| Crystal | Symmetry | System | Method | Remark | ²⁹Si Fermi contact term [MHz] | A_dip(²⁹Si) (A∥ = A_iso + 2A_dip) [MHz] |
|---|---|---|---|---|---|---|
| 3C-silicon carbide | - | Ga on the Si site, 3C polytype, charge 0, spin 1/2, about C3v symmetry, nucleus: Si with 4 C at 1.87 to 1.89 Å, 4.9 Å from the atom with the most spin, mean of 3 alike | PBEsol on HSE06 geometries | the isotropic part lacks core polarization | 1.24 | -1.57 |
| diamond cubic silicon | Fd-3m | Au–Te complex (Au(Si)–Te(Si)), charge +1, spin 1, about C3v symmetry, nucleus: Si with 3 Si at 2.32 to 2.34 Å and 1 Au at 2.40 Å, 2.4 Å from the atom with the most spin, mean of 3 alike | DD-PBE0 on HSE06 geometries | the ground state is unsure; the isotropic part lacks core polarization | -33.7 | -13.9 |